{"formula": "reduced-density amorphous InGaZnO4 (ρ = 4.75 g cm⁻³)", "case": "O atom (of a hydroxyl; neighbours In at 2.06 Å (which has 4 O), In at 2.30 Å (5 O); H at 0.968 Å; 0.97 Å from the defect) at interstitial H (charge +1; as a hydroxyl; nearest metals In at 2.6 Å, In at 2.6 Å, Zn at 3.7 Å, Zn at 3.7 Å and Zn at 3.8 Å), convolved with a 1 eV broadening function, energies calibrated on the observed peak of ZnO", "xc": "r²SCAN with a full core hole", "remark": "such values missed their lab check; a learned potential made the glass", "oxygen K-edge XAS onset (0.25 Mb cross-section threshold) [eV]": 532.27, "O K-edge absorption centroid position in the 528–548 eV window [eV]": 539.20, "O K-edge XAS peak position (1st of 3 peaks) [eV]": 535.3, "O K-edge absorption peak energy (2nd of 3 peaks) [eV]": 539.9, "hν at O K-edge XAS peak 3 of 3 [eV]": 547.1}